Task: estimate the ωB97X-D3(BJ) result for the gas-phase ligand exchange TiCpCl3 + Zn(C2H5)2 → Ti(C2H5)CpCl2 + Zn(C2H5)Cl.
Answer: Zn-Cl bond length in the second product (bond formed by the reaction) 2.11 Å, Mayer bond order of the second product's new zinc–chlorine bond 1.02 and Hirshfeld partial charge q(Zn) in the second product 0.50 e